Relaxed structures from a DFT study of S on As's site next to Si on As's site in GaAs (F-43m)

They can include metastable forms and reference structures, such as a clean host or a free molecule. Learned potentials proposed many of the starting structures, and made any amorphous part.

A periodic cell (As126Ga128SSi), relaxed in HSE06:
256
Lattice="-11.3671 11.3671 11.3671 11.3671 -11.3671 11.3671 11.3671 11.3671 -11.3671" pbc="T T T"
Ga 11.366 8.526 -8.528
Ga 8.524 11.367 -8.525
As 7.109 7.108 -7.104
As 12.785 7.105 -7.104
As 9.948 9.948 -7.105
Ga 11.363 5.683 -5.684
Ga 17.037 5.683 -5.682
Ga 8.528 8.527 -5.684
Ga 14.206 8.526 -5.684
Ga 8.524 14.206 -5.684
As 7.104 4.262 -4.262
As 4.263 7.1 -4.264
As 9.946 7.107 -4.26
As 7.104 9.945 -4.263
Ga 8.524 5.682 -2.844
Ga 14.205 5.681 -2.842
Ga 5.682 8.524 -2.843
Ga 11.366 8.528 -2.837
Ga 2.842 11.366 -2.841
Ga 8.527 11.364 -2.842
Ga 5.682 14.209 -2.845
Ga 2.848 17.055 -2.838
As 7.107 1.42 -1.416
As 12.788 1.42 -1.422
As 18.47 1.422 -1.416
As 4.255 4.263 -1.431
As 9.946 4.262 -1.421
As 15.636 4.263 -1.427
As 1.419 7.106 -1.416
As 7.103 7.104 -1.422
As 12.788 7.102 -1.423
As 4.263 9.946 -1.421
As 9.947 9.953 -1.413
As 1.421 12.788 -1.421
As 7.1 12.786 -1.427
As 4.271 15.63 -1.413
As 1.421 18.468 -1.416
Ga 11.366 -0.001 0.001
Ga 17.047 0 0.003
Ga 2.839 2.841 -0.005
Ga 8.526 2.842 0.001
Ga 14.211 2.842 -0.002
Ga -0.001 5.685 0.006
Ga 5.677 5.683 -0.007
Ga 11.366 5.684 -0.001
Ga 2.842 8.528 0.003
Ga 8.527 8.523 -0.001
Ga 14.202 8.527 0.001
Ga 5.686 11.365 0
Ga 2.842 14.21 0.001
Ga 8.529 14.201 -0.015
Ga 0 17.05 0.001
As 7.106 -1.421 1.423
As 12.789 -1.422 1.42
As 18.471 -1.421 1.421
As -1.42 1.42 1.421
As 4.263 1.42 1.418
As 9.948 1.423 1.422
As 15.628 1.421 1.423
As 1.422 4.262 1.421
As 7.101 4.263 1.417
As 12.791 4.264 1.419
As -1.422 7.106 1.424
As 4.262 7.105 1.421
As 9.947 7.104 1.421
As 1.421 9.948 1.423
As 7.106 9.946 1.421
As 4.263 12.786 1.42
As 1.419 15.627 1.422
Ga 11.368 -2.834 2.845
Ga 2.845 -0.004 2.838
Ga 8.525 0.005 2.841
Ga 14.208 0 2.844
Ga 0.001 2.84 2.842
Ga 5.682 2.843 2.839
Ga 11.369 2.845 2.841
Ga 17.048 2.842 2.845
Ga -2.843 5.685 2.846
Ga 2.842 5.684 2.842
Ga 8.524 5.684 2.838
Ga 14.207 5.69 2.843
Ga -0.001 8.527 2.845
Ga 5.686 8.524 2.841
Ga 11.367 8.535 2.838
Ga 2.842 11.368 2.844
Ga 8.546 11.351 2.838
Ga -0.004 14.207 2.841
Ga 5.676 14.207 2.845
Ga 2.836 17.051 2.841
As 7.125 12.798 4.246
As 7.112 -4.271 4.279
As 4.269 -1.427 4.263
As 9.947 -1.416 4.263
As 15.621 -1.432 4.263
As 1.424 1.417 4.262
As 7.104 1.423 4.263
As 12.789 1.423 4.263
As 18.467 1.417 4.263
As -1.42 4.261 4.263
As 4.261 4.261 4.262
As 9.947 4.265 4.263
As 15.628 4.265 4.263
As 1.424 7.108 4.263
As 7.101 7.099 4.263
As 12.789 7.111 4.263
As -1.424 9.947 4.263
As 9.948 9.941 4.276
As 4.273 9.955 4.263
As 1.418 12.787 4.263
As -1.424 15.628 4.263
As 4.258 15.629 4.263
Ga 11.381 -5.68 5.705
Ga 14.2 -2.856 5.688
Ga 8.526 -2.828 5.685
Ga 0.002 -0.001 5.683
Ga 5.683 0.003 5.683
Ga 11.369 0.005 5.685
Ga 17.045 -0.006 5.684
Ga 2.842 2.84 5.683
Ga 8.525 2.846 5.683
Ga 14.209 2.845 5.684
Ga -5.685 5.687 5.684
Ga 0.002 5.684 5.683
Ga 5.682 5.681 5.683
Ga 11.371 5.69 5.683
Ga -2.846 8.527 5.684
Ga 2.848 8.53 5.684
Ga 8.526 8.521 5.677
Ga -0.004 11.367 5.684
Ga 5.697 11.375 5.688
Ga -2.848 14.205 5.683
Ga 2.836 14.206 5.685
Ga 8.522 14.195 5.705
As 7.114 -7.089 7.096
As 4.26 -4.261 7.107
As 9.931 -4.272 7.097
As 1.421 -1.42 7.106
As 7.103 -1.418 7.107
As 12.786 -1.423 7.102
As -1.42 1.42 7.104
As 4.261 1.42 7.106
As 9.948 1.424 7.104
As 15.627 1.42 7.103
As -4.264 4.262 7.102
As 1.422 4.262 7.104
As 7.102 4.262 7.107
As 12.792 4.266 7.107
As -7.105 7.107 7.103
As -1.421 7.106 7.102
As 4.264 7.105 7.104
As 9.946 7.105 7.105
As -4.266 9.947 7.103
As 1.422 9.949 7.103
As 7.109 9.946 7.103
As 12.776 9.945 7.106
As -7.103 12.8 7.106
As -1.425 12.784 7.107
As 4.265 12.789 7.102
As 1.418 15.628 7.104
Ga 11.364 -8.523 8.526
Ga 8.525 -5.684 8.543
Ga 14.194 -5.679 8.518
Ga 5.681 -2.839 8.528
Ga 11.373 -2.848 8.522
Ga 2.841 0 8.53
Ga 8.528 0.004 8.525
Ga 0.004 2.837 8.524
Ga 5.68 2.842 8.53
Ga 11.369 2.846 8.525
Ga -2.841 5.683 8.52
Ga 2.844 5.682 8.525
Ga 8.527 5.684 8.523
Ga -5.685 8.526 8.525
Ga 0 8.527 8.522
Ga 5.685 8.527 8.524
Ga 11.373 8.525 8.524
Ga -2.846 11.36 8.529
Ga 2.842 11.366 8.526
Ga 8.52 11.382 8.518
Ga -5.683 14.202 8.524
Ga -0.004 14.206 8.525
Ga 5.689 14.203 8.522
As 4.262 -1.421 9.949
As 9.945 -1.427 9.94
As 7.107 1.42 9.944
As -1.421 4.262 9.939
As 9.946 4.263 9.946
As -4.26 7.102 9.946
As 1.422 7.109 9.94
As 7.105 7.105 9.945
As -7.106 9.947 9.944
As 4.263 9.946 9.947
As 9.946 9.954 9.936
As 9.947 -7.106 9.953
As 7.101 -4.26 9.95
As 1.42 1.422 9.952
As 4.255 4.261 9.954
As -1.421 9.937 9.954
Ga 8.523 -8.525 11.373
Ga 5.68 -5.682 11.372
Ga 8.524 -2.839 11.372
Ga 0.006 0.001 11.385
Ga 5.682 0.007 11.368
Ga 11.367 -0.002 11.365
Ga 2.84 2.835 11.385
Ga 8.525 2.843 11.366
Ga -5.674 5.688 11.376
Ga 0.008 5.679 11.352
Ga 5.686 5.682 11.366
Ga -8.524 8.526 11.364
Ga -2.846 8.515 11.376
Ga 2.844 8.523 11.367
Ga 8.526 8.532 11.361
Ga -5.685 11.366 11.364
As 7.103 -7.104 12.791
As 4.261 -4.259 12.788
As 1.433 -1.419 12.791
As 7.101 -1.42 12.788
As -1.432 1.443 12.794
As 4.26 1.409 12.791
As 9.944 1.418 12.786
As -4.248 4.246 12.799
As 1.398 4.273 12.794
As 7.104 4.261 12.788
As -7.104 7.102 12.79
As -1.405 7.089 12.799
As 4.263 7.102 12.788
As 9.945 7.107 12.784
As -9.946 9.946 12.785
Ga 5.674 -2.833 14.216
Ga 8.519 0.002 14.21
Ga 2.783 0.057 14.246
Ga 0.069 2.773 14.233
Ga 5.674 2.841 14.205
Ga -2.85 5.692 14.208
Ga 2.857 5.662 14.205
Ga 8.525 5.684 14.205
Ga -5.679 8.52 14.203
Ga 5.685 8.522 14.208
As 7.102 -4.261 15.629
As 4.249 -1.407 15.615
As 7.097 1.42 15.63
S -1.436 4.277 15.635
As 4.268 4.26 15.643
As 1.41 7.084 15.613
Si 1.415 1.427 15.658
Ga 0.045 0.026 17.006
Ga 2.816 2.797 17.006
Ga 5.688 5.682 17.043
Ga 2.843 -2.826 17.05
Ga 5.667 -0.002 17.05
As -1.403 1.417 18.461
As 1.424 4.244 18.46
Ga 2.843 -0.002 19.876
As 1.422 1.419 21.307
Ga 0 0.002 22.729

A periodic cell (As126Ga128SSi), relaxed in DD-r2SCAN (8.6% exact exchange):
256
Lattice="-11.3151 11.3151 11.3151 11.3151 -11.3151 11.3151 11.3151 11.3151 -11.3151" pbc="T T T"
Ga 11.314 8.487 -8.489
Ga 8.485 11.315 -8.486
As 7.077 7.075 -7.072
As 12.727 7.072 -7.072
As 9.902 9.902 -7.072
Ga 11.311 5.657 -5.657
Ga 16.958 5.657 -5.655
Ga 8.489 8.488 -5.658
Ga 14.141 8.487 -5.658
Ga 8.485 14.141 -5.657
As 7.071 4.242 -4.242
As 4.243 7.067 -4.244
As 9.901 7.074 -4.24
As 7.071 9.899 -4.243
Ga 11.311 2.826 -2.828
Ga 8.485 5.656 -2.83
Ga 14.139 5.654 -2.829
Ga 5.656 8.485 -2.829
Ga 11.314 8.489 -2.824
Ga 2.829 11.314 -2.828
Ga 8.488 11.312 -2.829
Ga 5.656 14.144 -2.832
Ga 2.835 16.977 -2.824
As 7.075 1.414 -1.41
As 12.729 1.414 -1.415
As 18.385 1.415 -1.409
As 4.235 4.243 -1.424
As 9.9 4.243 -1.414
As 15.564 4.244 -1.42
As 1.413 7.073 -1.409
As 7.071 7.071 -1.415
As 12.729 7.069 -1.416
As 4.243 9.9 -1.414
As 9.901 9.907 -1.407
As 1.415 12.729 -1.415
As 7.067 12.728 -1.42
As 4.252 15.558 -1.406
As 1.414 18.383 -1.41
Ga 11.314 -0.001 0.001
Ga 16.969 0 0.003
Ga 2.826 2.828 -0.005
Ga 8.486 2.829 0.001
Ga 14.146 2.829 -0.002
Ga -0.001 5.659 0.006
Ga 5.651 5.657 -0.006
Ga 11.314 5.658 0
Ga 16.969 5.659 0.006
Ga 2.829 8.489 0.003
Ga 8.487 8.484 0
Ga 14.137 8.488 0.001
Ga 5.66 11.313 0
Ga 2.829 14.144 0.001
Ga 8.49 14.136 -0.015
Ga 0 16.972 0.001
As 7.074 -1.415 1.417
As 12.73 -1.416 1.414
As 18.386 -1.414 1.414
As -1.414 1.413 1.415
As 4.243 1.414 1.412
As 9.903 1.416 1.416
As 15.556 1.414 1.417
As 1.415 4.242 1.415
As 7.068 4.244 1.411
As 12.732 4.245 1.413
As -1.416 7.073 1.418
As 4.242 7.072 1.414
As 9.902 7.072 1.415
As 1.414 9.902 1.417
As 7.074 9.9 1.415
As 4.244 12.728 1.414
As 1.412 15.555 1.416
As 4.243 18.385 1.417
Ga 11.316 -2.822 2.832
Ga 2.832 -0.004 2.826
Ga 8.486 0.005 2.829
Ga 14.143 0 2.832
Ga 0.001 2.827 2.829
Ga 5.656 2.829 2.826
Ga 11.317 2.832 2.829
Ga 16.97 2.829 2.832
Ga -2.83 5.659 2.833
Ga 2.829 5.658 2.829
Ga 8.485 5.658 2.826
Ga 14.142 5.663 2.831
Ga -0.001 8.488 2.832
Ga 5.66 8.485 2.829
Ga 11.315 8.496 2.826
Ga 2.829 11.316 2.832
Ga 8.507 11.3 2.826
Ga -0.004 14.142 2.829
Ga 5.65 14.142 2.832
Ga 2.823 16.973 2.829
As 4.249 -1.421 4.244
As 9.901 -1.41 4.244
As 15.549 -1.425 4.243
As 1.418 1.411 4.242
As 7.071 1.417 4.243
As 12.73 1.417 4.244
As 18.383 1.41 4.244
As -1.413 4.242 4.244
As 4.241 4.241 4.243
As 9.902 4.246 4.243
As 15.557 4.246 4.244
As 1.418 7.075 4.244
As 7.068 7.066 4.243
As 12.73 7.079 4.244
As -1.418 9.902 4.244
As 4.253 9.909 4.243
As 1.412 12.728 4.244
As 7.092 12.739 4.227
As -1.418 15.557 4.243
As 4.238 15.557 4.244
As 7.079 -4.251 4.259
As 9.903 9.895 4.257
Ga 11.33 -5.654 5.68
Ga 8.487 -2.815 5.66
Ga 14.136 -2.843 5.663
Ga 0.001 -0.001 5.657
Ga 5.656 0.003 5.658
Ga 11.317 0.005 5.659
Ga 16.967 -0.006 5.658
Ga 2.829 2.827 5.657
Ga 8.486 2.832 5.658
Ga 14.144 2.832 5.658
Ga -5.659 5.661 5.658
Ga 0.002 5.658 5.658
Ga 5.656 5.654 5.657
Ga 11.319 5.663 5.657
Ga -2.833 8.487 5.658
Ga 2.835 8.491 5.658
Ga 8.487 8.481 5.651
Ga -0.004 11.315 5.658
Ga 5.671 11.323 5.663
Ga -2.835 14.139 5.657
Ga 2.823 14.141 5.659
Ga 8.482 14.129 5.68
As 7.081 -7.057 7.064
As 9.885 -4.253 7.064
As 4.24 -4.242 7.074
As 1.414 -1.414 7.074
As 7.07 -1.412 7.074
As 12.728 -1.417 7.07
As -1.414 1.413 7.072
As 4.242 1.414 7.074
As 9.902 1.417 7.071
As 15.555 1.413 7.071
As -4.245 4.243 7.07
As 1.415 4.242 7.072
As 7.069 4.243 7.075
As 12.733 4.246 7.075
As -7.073 7.075 7.071
As -1.415 7.073 7.069
As 4.244 7.072 7.072
As 9.901 7.072 7.073
As -4.247 9.901 7.071
As 1.415 9.903 7.071
As 7.076 9.9 7.071
As 12.717 9.899 7.074
As -7.071 12.741 7.074
As -1.418 12.725 7.075
As 4.245 12.731 7.07
As 1.411 15.556 7.071
Ga 11.312 -8.484 8.487
Ga 8.486 -5.658 8.504
Ga 14.129 -5.653 8.479
Ga 5.654 -2.826 8.49
Ga 11.32 -2.835 8.484
Ga 2.828 0 8.492
Ga 8.489 0.004 8.486
Ga 0.004 2.824 8.486
Ga 5.654 2.829 8.491
Ga 11.317 2.832 8.487
Ga -2.828 5.656 8.481
Ga 2.831 5.656 8.486
Ga 8.487 5.658 8.485
Ga -5.659 8.487 8.486
Ga 0 8.487 8.483
Ga 5.659 8.487 8.486
Ga 11.321 8.486 8.486
Ga -2.833 11.308 8.491
Ga 2.829 11.314 8.487
Ga 8.481 11.329 8.479
Ga -5.657 14.137 8.486
Ga 5.663 14.138 8.484
As 9.901 -7.073 9.908
As 7.069 -4.241 9.905
As 4.243 -1.415 9.903
As 9.9 -1.421 9.895
As 1.413 1.415 9.907
As 7.074 1.414 9.899
As -1.415 4.243 9.894
As 4.236 4.242 9.909
As 9.901 4.243 9.901
As -4.241 7.069 9.901
As 1.415 7.076 9.895
As 7.072 7.073 9.9
As -7.074 9.902 9.899
As -1.415 9.892 9.909
As 4.243 9.9 9.901
As 9.9 9.908 9.891
Ga 8.484 -8.486 11.321
Ga 8.485 -2.826 11.321
Ga 0.006 0.001 11.333
Ga 5.656 0.007 11.316
Ga 11.315 -0.002 11.313
Ga 2.827 2.822 11.333
Ga 8.485 2.83 11.315
Ga -5.648 5.662 11.324
Ga 0.008 5.653 11.3
Ga 5.659 5.656 11.315
Ga -8.485 8.487 11.312
Ga -2.834 8.476 11.324
Ga 2.831 8.483 11.315
Ga 8.487 8.492 11.309
Ga -5.659 11.313 11.312
As 7.07 -7.071 12.733
As 4.242 -4.24 12.73
As 1.426 -1.413 12.733
As 7.068 -1.413 12.73
As -1.425 1.437 12.736
As 4.241 1.402 12.733
As 9.898 1.411 12.728
As -4.228 4.227 12.741
As 7.071 4.242 12.73
As 1.391 4.253 12.736
As -1.398 7.056 12.741
As 4.243 7.07 12.73
As 9.9 7.075 12.726
As -9.901 9.9 12.727
Ga 8.48 0.002 14.146
Ga 5.648 2.828 14.141
Ga 2.844 5.636 14.141
Ga -2.838 5.667 14.142
Ga 8.485 5.658 14.141
Ga -5.653 8.481 14.139
Ga 5.658 8.483 14.144
Ga 5.648 -2.82 14.152
Ga 2.771 0.057 14.181
Ga 0.069 2.759 14.168
As 4.229 -1.401 15.544
As 1.404 7.051 15.542
As 7.069 -4.241 15.557
Si 1.408 1.42 15.586
As 7.065 1.413 15.559
As 4.248 4.24 15.572
S -1.429 4.257 15.564
Ga 0.045 0.026 16.928
Ga 2.802 2.783 16.928
Ga 2.83 -2.813 16.972
Ga 5.641 -0.002 16.972
Ga 5.662 5.656 16.966
As -1.397 1.41 18.376
As 1.418 4.225 18.376
Ga 2.83 -0.002 19.786
As 1.416 1.413 21.21
Ga 0 0.002 22.625

A periodic cell (As126Ga128SSi), relaxed in r2SCAN:
256
Lattice="-11.3357 11.3357 11.3357 11.3357 -11.3357 11.3357 11.3357 11.3357 -11.3357" pbc="T T T"
Ga 11.334 8.503 -8.505
Ga 8.501 11.335 -8.501
As 7.09 7.088 -7.085
As 12.75 7.085 -7.085
As 9.92 9.92 -7.085
Ga 11.331 5.667 -5.668
Ga 16.989 5.667 -5.666
Ga 8.504 8.503 -5.669
Ga 14.166 8.502 -5.668
Ga 8.501 14.167 -5.668
As 4.251 7.08 -4.252
As 7.084 9.917 -4.251
As 7.084 4.25 -4.25
As 9.919 7.087 -4.248
Ga 11.331 2.831 -2.833
Ga 8.5 5.666 -2.835
Ga 14.165 5.665 -2.834
Ga 5.666 8.5 -2.835
Ga 11.335 8.504 -2.829
Ga 2.834 11.335 -2.833
Ga 8.503 11.333 -2.834
Ga 5.666 14.169 -2.837
Ga 2.84 17.008 -2.83
As 7.088 1.416 -1.412
As 12.752 1.416 -1.417
As 18.418 1.418 -1.412
As 4.243 4.25 -1.427
As 9.918 4.25 -1.417
As 15.592 4.251 -1.423
As 1.415 7.086 -1.412
As 7.083 7.084 -1.418
As 12.753 7.082 -1.419
As 4.251 9.918 -1.416
As 9.919 9.926 -1.409
As 1.417 12.752 -1.417
As 7.08 12.751 -1.422
As 4.259 15.586 -1.409
As 1.417 18.417 -1.412
Ga 11.334 -0.001 0.001
Ga 17 0 0.003
Ga 2.831 2.833 -0.005
Ga 8.502 2.834 0.001
Ga 14.171 2.834 -0.002
Ga -0.001 5.669 0.006
Ga 5.661 5.667 -0.006
Ga 11.334 5.668 0
Ga 17 5.669 0.006
Ga 2.834 8.505 0.003
Ga 8.503 8.499 0
Ga 14.162 8.503 0.001
Ga 5.67 11.333 0
Ga 2.834 14.17 0.001
Ga 8.506 14.161 -0.015
Ga 0 17.003 0.001
As 7.086 -1.417 1.419
As 12.754 -1.418 1.417
As 18.419 -1.417 1.417
As -1.416 1.416 1.418
As 4.251 1.416 1.415
As 9.921 1.419 1.418
As 15.585 1.417 1.419
As 1.418 4.25 1.418
As 7.081 4.251 1.413
As 12.755 4.253 1.415
As -1.418 7.086 1.421
As 4.25 7.085 1.417
As 9.92 7.085 1.418
As 1.417 9.92 1.419
As 7.087 9.918 1.417
As 4.251 12.751 1.417
As 1.415 15.584 1.418
As 7.099 15.57 1.428
As 4.251 18.418 1.419
Ga 11.337 -2.827 2.838
Ga 2.837 -0.004 2.831
Ga 8.501 0.005 2.834
Ga 14.168 0 2.837
Ga 0.001 2.832 2.835
Ga 5.666 2.835 2.831
Ga 11.337 2.837 2.834
Ga 17.001 2.834 2.837
Ga -2.836 5.669 2.838
Ga 2.834 5.668 2.834
Ga 8.5 5.668 2.831
Ga 14.167 5.674 2.836
Ga -0.001 8.504 2.837
Ga 5.671 8.5 2.834
Ga 11.336 8.511 2.831
Ga 2.834 11.336 2.837
Ga 8.523 11.32 2.831
Ga -0.004 14.167 2.834
Ga 5.66 14.168 2.838
Ga 2.828 17.004 2.834
As 7.105 12.762 4.234
As 7.092 -4.259 4.267
As 4.257 -1.423 4.252
As 9.919 -1.412 4.251
As 15.577 -1.428 4.251
As 1.42 1.413 4.25
As 7.084 1.419 4.251
As 12.753 1.419 4.251
As 18.416 1.413 4.252
As -1.416 4.249 4.252
As 4.249 4.249 4.25
As 9.92 4.253 4.251
As 15.585 4.253 4.251
As 1.42 7.088 4.252
As 7.081 7.079 4.251
As 12.753 7.092 4.251
As -1.42 9.92 4.251
As 4.261 9.927 4.251
As 9.922 9.914 4.265
As 1.414 12.751 4.251
As -1.42 15.585 4.251
As 4.245 15.585 4.251
Ga 11.35 -5.664 5.69
Ga 8.502 -2.82 5.67
Ga 14.161 -2.848 5.673
Ga 0.001 -0.001 5.668
Ga 5.667 0.003 5.668
Ga 11.338 0.005 5.669
Ga 16.998 -0.006 5.669
Ga 2.834 2.832 5.668
Ga 8.502 2.837 5.668
Ga 14.169 2.837 5.669
Ga -5.67 5.671 5.668
Ga 0.002 5.668 5.668
Ga 5.666 5.665 5.667
Ga 11.339 5.674 5.667
Ga -2.838 8.503 5.668
Ga 2.84 8.507 5.669
Ga 8.503 8.497 5.661
Ga -0.004 11.335 5.669
Ga 5.682 11.343 5.673
Ga -2.84 14.165 5.667
Ga 2.828 14.167 5.669
Ga 8.497 14.154 5.69
As 7.094 -7.07 7.077
As 9.903 -4.261 7.077
As 4.248 -4.25 7.087
As 1.417 -1.416 7.087
As 7.083 -1.414 7.087
As 12.751 -1.419 7.083
As -1.417 1.416 7.084
As 4.249 1.416 7.087
As 9.92 1.42 7.084
As 15.584 1.416 7.083
As -4.253 4.25 7.082
As 1.418 4.25 7.084
As 7.082 4.25 7.088
As 12.756 4.254 7.088
As -1.417 7.086 7.082
As 4.252 7.085 7.085
As 9.919 7.085 7.086
As -4.255 9.919 7.084
As 1.417 9.921 7.083
As 7.089 9.918 7.084
As 12.74 9.918 7.086
As -1.421 12.749 7.088
As -7.084 12.765 7.086
As 4.252 12.754 7.083
As 1.413 15.584 7.084
Ga 11.333 -8.5 8.503
Ga 8.502 -5.668 8.52
Ga 14.155 -5.663 8.495
Ga 5.665 -2.831 8.505
Ga 11.341 -2.84 8.499
Ga 2.833 0 8.507
Ga 8.504 0.004 8.501
Ga 0.004 2.829 8.501
Ga 5.665 2.834 8.507
Ga 11.338 2.838 8.502
Ga -2.833 5.667 8.497
Ga 2.836 5.666 8.502
Ga 8.503 5.669 8.5
Ga -5.67 8.503 8.501
Ga 0 8.503 8.499
Ga 5.669 8.503 8.501
Ga 11.342 8.501 8.501
Ga -2.839 11.329 8.506
Ga 2.834 11.335 8.503
Ga 8.496 11.35 8.495
Ga -5.668 14.163 8.501
Ga 5.673 14.164 8.499
As 9.92 -7.086 9.926
As 7.082 -4.248 9.923
As 4.25 -1.417 9.922
As 9.917 -1.423 9.913
As 1.416 1.417 9.925
As 7.087 1.416 9.917
As 4.243 4.249 9.927
As -1.417 4.25 9.912
As 9.919 4.251 9.919
As -4.249 7.082 9.919
As 1.418 7.089 9.913
As 7.085 7.086 9.918
As -7.087 9.92 9.917
As -1.417 9.91 9.927
As 4.251 9.918 9.919
As 9.919 9.926 9.909
Ga 8.5 -8.501 11.342
Ga 8.5 -2.831 11.341
Ga 5.666 0.007 11.337
Ga 11.335 -0.002 11.334
Ga 8.501 2.835 11.335
Ga -5.658 5.672 11.345
Ga 0.008 5.663 11.321
Ga 5.67 5.666 11.335
Ga -8.501 8.503 11.333
Ga -2.839 8.491 11.345
Ga 2.836 8.499 11.336
Ga 8.502 8.508 11.329
Ga -5.67 11.334 11.333
Ga 0.006 0.001 11.354
Ga 2.832 2.827 11.354
As 9.918 7.088 12.749
As 7.083 -7.084 12.756
As 4.249 -4.247 12.753
As 1.429 -1.415 12.757
As 7.081 -1.416 12.753
As -1.427 1.44 12.76
As 4.248 1.404 12.757
As 9.916 1.414 12.751
As 7.084 4.249 12.753
As 1.394 4.26 12.76
As -1.401 7.069 12.764
As 4.251 7.082 12.753
As -9.919 9.918 12.75
Ga 5.658 -2.825 14.177
Ga 8.495 0.002 14.171
Ga 2.775 0.059 14.208
Ga 0.069 2.764 14.196
Ga 5.658 2.833 14.166
Ga 2.849 5.646 14.166
Ga -2.844 5.677 14.167
Ga 8.501 5.668 14.166
Ga -5.663 8.496 14.164
Ga 5.669 8.498 14.17
As 7.082 -4.249 15.586
As 4.236 -1.403 15.572
Si 1.411 1.423 15.614
As 7.077 1.416 15.587
As 4.255 4.247 15.601
S -1.431 4.264 15.592
As 1.407 7.064 15.57
Ga 2.835 -2.818 17.003
Ga 0.046 0.027 16.958
Ga 5.651 -0.002 17.003
Ga 2.806 2.787 16.958
Ga 5.672 5.666 16.997
As 4.25 -4.248 18.419
As -1.398 1.412 18.409
As 1.421 4.231 18.409
Ga 2.835 -0.002 19.822
As 1.418 1.415 21.248
Ga 0 0.002 22.666
